Computed values

## amorphous SiO2 with 4.1 OH per 100 Å² of surface, reaction O-H* + Hf(NEtMe)4 → O-Hf(NEtMe)3* + HNEtMe (Hf(NEtMe)4 = tetrakis(ethylmethylamido)hafnium) at a full inhibitor layer of bis(dimethylamino)dimethylsilane (bound by SiMe2(NMe2)2 + H* → SiC4H12N* + C2H7N; 2.1 per nm²), 1.45 nm² cell, gas at 10 Pa
transition-state theory on rev-vdW-DF2//r2SCAN+rVV10 results
remark: not checked against measurements; from a constrained structure, not a true saddle; one patch of a glass that a learned potential made; the slab has a lower form; with estimated vibrations
base-10 logarithm of the per-site net rate in s⁻¹ at 150 °C, assuming no competing reactions: -11.6
base-10 logarithm of the per-site net rate in s⁻¹ at 250 °C, assuming no competing reactions: -10.9
base-10 logarithm of the per-site net rate in s⁻¹ at 350 °C, assuming no competing reactions: -10.4